## adsorbate-free Ru(0001), surface Ru atom (bonded to 9 Ru, and to C of the adsorbate; level with the adsorbate-free surface's top heavy atom; one of 3 alike) beside the adsorbed product of the step InMe3 → InMe2* + Me*, coverage 0.99 per nm²
r2SCAN ΔSCF on r2SCAN+rVV10 geometries results
remark: its lab check passed, but had no case like this; the product may have lower forms
core-level Ru 3d5/2 binding energy (from the Fermi level, calibrated to one measured line): 279.78 eV
core-level Ru 3d5/2 binding-energy shift (relative to the substrate's own line): -0.21 eV
initial-state part of the Ru 3d5/2 shift (relative to the substrate's own line): -0.16 eV
final-state (screening) part of the Ru 3d5/2 shift (relative to the substrate's own line): -0.05 eV